First-principles data

Ruddlesden–Popper Sr<sub>4</sub>V<sub>3</sub>O<sub>10</sub> by r²SCAN => width of the transparency window above the lowest plasmon 1.35 eV, width of the photon-energy interval showing hyperbolic behaviour 0.14 eV, CIELAB chroma 15, color coordinate L* 44, CIELAB red–green component -1, b* -15
Al3Se4 in P-43m by r2SCAN+rVV10 => width of the transparency window above the lowest plasmon 1.92 eV, width of the photon-energy interval showing hyperbolic behaviour 0.00 eV, CIELAB chroma 24, color coordinate L* 27, CIELAB red–green component 1, b* -24